Calculated properties

Within RPBE on r2SCAN geometries, magnesium diffusion via vacancies in Al2Pt in Fm-3m (on Al's site, paired with a vacancy of Al) (remark: not checked against measurements) is found to have a solute–vacancy binding energy (positive = attractive) of 0.08 eV. gaseous Mg(OH)(hfac) (name: (hexafluoroacetylacetonato)(hydroxo)magnesium) was studied in binary-encounter-Bethe (BEB) theory on G0W0 levels//ωB97X-D3(BJ) (remark: not checked against measurements), where its total electron ionization cross section at 12 eV equals 0.346 Å², its total electron ionization cross section at 15 eV equals 1.38 Å², its total electron ionization cross section at 20 eV equals 4.45 Å², its total electron ionization cross section at 30 eV equals 11.0 Å², its total electron ionization cross section at 50 eV equals 18.1 Å² and its total electron ionization cross section at 70 eV equals 20.8 Å². the reaction Me-amd* → CH3CNCH3* + CH3N* on Al-terminated Ni2Al3(10-11) (Me-amd: N,N'-dimethylacetamidinate) was studied in rev-vdW-DF2, where its dTS(N-C), breaking bond equals 1.96 angstrom, its modulus of the imaginary harmonic frequency of the transition structure on a rigid slab equals 298 1/cm, its total net Bader charge of the adsorbed species in the TS geometry equals -2.37 e and its zero-point energy correction to the forward activation energy equals -0.11 eV. Within B3LYP-D4/C-PCM with 12 explicit outer waters, the [Ir(C2H7NO)(H2O)4]³⁺ complex in water (octahedral, singlet, ligand bound by 1 alcohol OH and 1 amine N, protonated at coordinated alcohol O; ligand, in any protonation state: ethanolamine) is found to have a ⟨r(Ir–OH_alcohol)⟩ of 2.056 angstrom, an average Ir–N(amine) bond length of 2.060 angstrom, a mean Ir–O(H2O) bond length of 2.080 angstrom, a number of hydrogen bonds donated to outer-sphere water molecules of 11 and a H-bond count with outer waters (solute as acceptor) of 2. Within PBEsol on HSE06 geometries, a complex of titanium on the aluminum site and lithium on the aluminum site in AlN (charge -2, spin 1/2, about Cs symmetry, nucleus: Ti with 4 N at 1.86 to 2.16 Å, part of the defect and with the most spin) (remark: transition-metal guests' couplings missed their lab check; much of the isotropic part may be the PAW potential's error; the orbital term is left out, and may be large) is found to have an A_iso(⁴⁷Ti) of 30.5 MHz. An ordered monolayer of the amine C4H11N (R-NH2 → RNH2*, R = butyl) on bare MgO(100) was studied in optB88-vdW on rev-vdW-DF2 geometries (remark: this kind of calculation missed its lab check), where its SAM packing density with the lowest energy per adsorbate (3.25 vs 3.79 vs 4.55) equals 3.25 molecules/nm². A Ga atom (bonded to 5 O at 1.90 to 1.95 Å) in amorphous Ga-Zn oxide (Ga:Zn = 5:1) (defect-free, quenched sample 5) was studied in r²SCAN (remark: such values missed their lab check; a learned potential made the glass), where its ⁷¹Ga QCC (C_Q) equals 17.8 MHz and its electric field gradient asymmetry parameter equals 0.57. Within r²SCAN, BePd3 in Cmcm (remark: not checked against measurements) is found to have a (ρ₀λ)_a, constant mean free path of 9.57 ×10⁻¹⁶ Ω m², a (ρ₀λ)_b, constant mean free path of 12.5 ×10⁻¹⁶ Ω m², a (ρ₀λ)_c, constant mean free path of 14.9 ×10⁻¹⁶ Ω m² and an orientation-averaged ρ₀λ figure of merit in the constant-mean-free-path approximation of 11.9 ×10⁻¹⁶ Ω m².